Simulation summary

* amorphous In-Ga-Zn oxide (In:Ga:Zn = 10:1:1), O atom (neighbours Ga at 1.85 Å (which has 4 O), Zn at 2.09 Å (5 O), In at 2.10 Å (4 O); 3.0 Å from the defect) at an O vacancy holding one H (charge +1; as H on metal; the missing O was bonded to 3 In and 1 Ga; nearest metals Ga at 1.9 Å, In at 2.3 Å, In at 2.5 Å, In at 2.8 Å and In at 3.5 Å): LAK on r²SCAN geometries (remark: such values missed their lab check; a learned potential made the glass; the sign means little, as η is near 1) C_Q(¹⁷O) -3.74 MHz, EFG tensor asymmetry 0.99
* a-InZnO (In:Zn = 1:2), O atom (bonded to 3 Zn; 2.81 Å from the defect) at an O vacancy with two H 4.1 and 4.2 Å away (charge 0; as two H on metals; the missing O was bonded to 4 In; the metals nearest to the vacant site are In at 2.3 Å, In at 2.6 Å, In at 2.6 Å, In at 2.8 Å and Zn at 3.0 Å): r²SCAN (remark: such values missed their lab check; a learned potential made the glass) C_Q(¹⁷O) 3.60 MHz, EFG tensor asymmetry 0.04
* a-GaZnO (Ga:Zn = 2:1), O atom (bonded to 2 Ga and 1 Zn; 3.66 Å from the defect) at interstitial H (charge +1; as a hydroxyl; nearest metals Zn at 2.3 Å, Ga at 2.4 Å, Zn at 2.5 Å, Ga at 2.7 Å and Ga at 3.2 Å): r²SCAN (remark: such values missed their lab check; a learned potential made the glass; includes a lasting rearrangement of the glass) C_Q(¹⁷O) 4.65 MHz, EFG tensor asymmetry 0.68
* a-InGaO (In:Ga = 1:2), O atom (bonded to 1 In and 2 Ga; 2.58 Å from the defect) at interstitial H (charge -1; as H on metal; nearest metals In at 1.9 Å, In at 2.0 Å, Ga at 3.2 Å, Ga at 3.2 Å and In at 3.5 Å): HSE06 on r²SCAN geometries (remark: such values missed their lab check; a learned potential made the glass; usually not the lowest form at this charge; includes a lasting rearrangement of the glass) C_Q(¹⁷O) 5.01 MHz
* a-InGaO (In:Ga = 1:1), O atom (bonded to 2 In and 1 Ga; to 2 In and 2 Ga without the defect; 2.87 Å from the defect) at an O vacancy holding one H (charge -1; as H on metal; the missing O was bonded to 4 In; nearest metals In at 2.0 Å, In at 2.1 Å, In at 2.3 Å, In at 2.4 Å and In at 3.8 Å): r²SCAN (remark: such values missed their lab check; a learned potential made the glass; it may ionize in a larger cell; metals trap two of the electrons, and in HSE06 such forms are almost never as stable as charge +1) C_Q(¹⁷O) 2.66 MHz, EFG tensor asymmetry 0.24
* a-InGaO (In:Ga = 3:1), O atom (bonded to 2 In and 1 Ga; to 4 In without the defect; 2.30 Å from the defect) at an O vacancy with one H 2.3 Å away (charge -1; as H on metal; the missing O was bonded to 4 In; the metals nearest to the vacant site are Ga at 1.6 Å, In at 2.2 Å, In at 2.3 Å, In at 2.6 Å and In at 3.7 Å): LAK on r²SCAN geometries (remark: such values missed their lab check; a learned potential made the glass; it may ionize in a larger cell; metals trap two of the electrons, and in HSE06 such forms are almost never as stable as charge +1) C_Q(¹⁷O) 2.87 MHz
* amorphous In-Ga-Zn oxide (In:Ga:Zn = 2:3:1), O atom (bonded to 1 In, 1 Ga and 1 Zn; 3.57 Å from the defect) at interstitial H (charge +1; as a hydroxyl; nearest metals Ga at 2.5 Å, In at 2.6 Å, In at 2.6 Å, In at 2.8 Å and Zn at 3.2 Å): LAK on r²SCAN geometries (remark: such values missed their lab check; a learned potential made the glass; includes a lasting rearrangement of the glass; the sign means little, as η is near 1) C_Q(¹⁷O) -5.23 MHz
* amorphous Ga-Zn oxide (Ga:Zn = 1:5), O atom (bonded to 2 Ga and 2 Zn; 2.86 Å from the defect) at an O vacancy holding one H (charge -1; as H on metal; the missing O was bonded to 2 Ga and 1 Zn; nearest metals Ga at 1.6 Å, Zn at 2.0 Å, Ga at 2.9 Å, Zn at 3.0 Å and Zn at 3.3 Å): r²SCAN (remark: such values missed their lab check; a learned potential made the glass; metals trap two of the electrons, and in HSE06 such forms are almost never as stable as charge +1) C_Q(¹⁷O) 4.22 MHz, EFG tensor asymmetry 0.79
* a-InGaO (In:Ga = 2:1), O atom (bonded to 3 In and 1 Ga; 2.48 Å from the defect) at interstitial H (charge +1; as a hydroxyl; nearest metals In at 2.6 Å, In at 2.6 Å, In at 2.8 Å, Ga at 2.8 Å and Ga at 3.0 Å): LAK on r²SCAN geometries (remark: such values missed their lab check; a learned potential made the glass) C_Q(¹⁷O) -2.16 MHz
* amorphous Ga-Zn oxide (Ga:Zn = 1:2), O atom (bonded to 1 Ga and 3 Zn; 3.43 Å from the defect) at interstitial H (charge +1; as a hydroxyl; nearest metals Zn at 2.3 Å, Zn at 2.5 Å, Ga at 2.6 Å, Zn at 2.8 Å and Zn at 2.9 Å): r²SCAN (remark: such values missed their lab check; a learned potential made the glass) C_Q(¹⁷O) -4.01 MHz, EFG tensor asymmetry 0.52
* a-InZnO (In:Zn = 1:1), O atom (bonded to 3 In; to 4 In without the defect; 2.16 Å from the defect) at an O vacancy holding one H (charge +1; as H on metal; the missing O was bonded to 3 In; nearest metals In at 1.9 Å, In at 2.3 Å, In at 2.6 Å, Zn at 3.3 Å and Zn at 3.3 Å): HSE06 on r²SCAN geometries (remark: such values missed their lab check; a learned potential made the glass; includes a lasting rearrangement of the glass) C_Q(¹⁷O) 6.43 MHz
* amorphous indium gallium zinc oxide with an atomic ratio of In:Ga:Zn = 1:3:6, O atom (bonded to 1 Ga and 2 Zn; 3.39 Å from the defect) at interstitial H (charge -1; as H on metal; nearest metals Zn at 1.6 Å, Zn at 1.7 Å, Zn at 2.8 Å, Zn at 2.8 Å and Ga at 2.9 Å): LAK on r²SCAN geometries (remark: such values missed their lab check; a learned potential made the glass; usually not the lowest form at this charge; includes a lasting rearrangement of the glass) C_Q(¹⁷O) 3.62 MHz
* a-InZnO (In:Zn = 5:1), O atom (bonded to 3 In at 2.03 to 2.12 Å), defect-free quenched configuration #7: LAK on r²SCAN geometries (remark: such values missed their lab check; a learned potential made the glass) C_Q(¹⁷O) 4.31 MHz
* glassy InGaZnO4, O atom (bonded to 2 In, 1 Ga and 1 Zn; 2.81 Å from the defect) at an O vacancy holding one H (charge -1; as H on metal; the missing O was bonded to 1 In and 2 Ga; nearest metals Ga at 1.7 Å, Ga at 1.8 Å, In at 2.4 Å, Zn at 2.8 Å and Zn at 3.2 Å): r²SCAN (remark: such values missed their lab check; a learned potential made the glass; metals trap two of the electrons, and in HSE06 such forms are almost never as stable as charge +1) C_Q(¹⁷O) 4.83 MHz, EFG tensor asymmetry 0.31
* amorphous In-Ga-Zn oxide (In:Ga:Zn = 3:2:1), O atom (bonded to 2 In and 2 Zn; 2.94 Å from the defect) at interstitial H (charge -1; as H on metal; nearest metals Ga at 1.6 Å, In at 2.3 Å, Zn at 2.7 Å, In at 2.8 Å and In at 3.3 Å): LAK on r²SCAN geometries (remark: such values missed their lab check; a learned potential made the glass; usually not the lowest form at this charge; the sign means little, as η is near 1) C_Q(¹⁷O) -2.71 MHz
* amorphous In-Ga-Zn oxide (In:Ga:Zn = 1:2:1), O atom (bonded to 2 Ga and 1 Zn; 3.17 Å from the defect) at an O vacancy holding two H (charge +2; as one H on metal and a hydroxyl; the missing O was bonded to 1 In, 1 Ga and 1 Zn; nearest metals Zn at 1.9 Å, Ga at 2.1 Å, In at 2.9 Å, Ga at 3.3 Å and Ga at 3.3 Å): HSE06 on r²SCAN geometries (remark: such values missed their lab check; a learned potential made the glass) C_Q(¹⁷O) 5.35 MHz
* a-InGaO (In:Ga = 1:5), O atom (bonded to 2 In and 2 Ga; 2.54 Å from the defect) at interstitial H (charge +1; as a hydroxyl; nearest metals Ga at 2.3 Å, Ga at 2.5 Å, In at 2.8 Å, Ga at 2.8 Å and In at 3.3 Å): LAK on r²SCAN geometries (remark: such values missed their lab check; a learned potential made the glass; includes a lasting rearrangement of the glass) C_Q(¹⁷O) 3.30 MHz
* amorphous In-Ga-Zn oxide (In:Ga:Zn = 1:3:2), O atom (bonded to 3 Ga and 1 Zn; 2.98 Å from the defect) at an O vacancy holding two H (charge 0; as two H on metals; the missing O was bonded to 1 Ga and 3 Zn; nearest metals Zn at 1.7 Å, Zn at 2.0 Å, Ga at 2.3 Å, Zn at 2.9 Å and Ga at 3.2 Å): HSE06 on r²SCAN geometries (remark: such values missed their lab check; a learned potential made the glass; the sign means little, as η is near 1) C_Q(¹⁷O) 2.78 MHz
* amorphous indium gallium zinc oxide with an atomic ratio of In:Ga:Zn = 4:1:1, O atom (bonded to 3 In; 3.67 Å from the defect) at interstitial H (charge -1; as H on metal; nearest metals Zn at 1.6 Å, In at 2.4 Å, Ga at 2.9 Å, In at 3.0 Å and In at 3.0 Å): r²SCAN (remark: such values missed their lab check; a learned potential made the glass; usually not the lowest form at this charge) C_Q(¹⁷O) 4.89 MHz, EFG tensor asymmetry 0.53
* amorphous indium gallium zinc oxide with an atomic ratio of In:Ga:Zn = 2:1:1, O atom (bonded to 1 In, 1 Ga and 1 Zn; 3.35 Å from the defect) at interstitial H (charge +1; as a hydroxyl; nearest metals Ga at 2.4 Å, Ga at 2.6 Å, Ga at 2.8 Å, In at 3.1 Å and Zn at 3.1 Å): LAK on r²SCAN geometries (remark: such values missed their lab check; a learned potential made the glass) C_Q(¹⁷O) 3.85 MHz
* amorphous In-Zn oxide (In:Zn = 2:1), O atom (bonded to 3 In and 1 Zn; 3.60 Å from the defect) at an O vacancy holding one H (charge +1; as H on metal; the missing O was bonded to 3 In; nearest metals In at 1.7 Å, In at 2.0 Å, In at 3.3 Å, Zn at 3.5 Å and In at 3.6 Å): HSE06 on r²SCAN geometries (remark: such values missed their lab check; a learned potential made the glass; includes a lasting rearrangement of the glass) C_Q(¹⁷O) -2.62 MHz
* amorphous In2O3, O atom (bonded to 3 In; 2.91 Å from the defect) at interstitial H (charge +1; as a hydroxyl; nearest metals In at 2.6 Å, In at 2.7 Å, In at 2.7 Å, In at 2.9 Å and In at 2.9 Å): LAK on r²SCAN geometries (remark: such values missed their lab check; a learned potential made the glass) C_Q(¹⁷O) 2.34 MHz
* a-GaZnO (Ga:Zn = 5:1), O atom (bonded to 2 Ga and 1 Zn; 3.59 Å from the defect) at interstitial H (charge +1; as a hydroxyl; nearest metals Ga at 2.3 Å, Ga at 2.5 Å, Zn at 2.6 Å, Ga at 2.6 Å and Zn at 3.1 Å): LAK on r²SCAN geometries (remark: such values missed their lab check; a learned potential made the glass) C_Q(¹⁷O) 5.38 MHz
* amorphous Ga-Zn oxide (Ga:Zn = 1:1), O atom (bonded to 3 Zn; to 1 Ga and 2 Zn without the defect; 1.54 Å from the defect) at interstitial H (charge -1; as a hydroxyl; nearest metals Zn at 2.2 Å, Zn at 2.3 Å, Zn at 2.4 Å, Zn at 2.5 Å and Zn at 2.8 Å): r²SCAN (remark: such values missed their lab check; a learned potential made the glass; metals trap two of the electrons; includes a lasting rearrangement of the glass) C_Q(¹⁷O) 2.83 MHz, EFG tensor asymmetry 0.46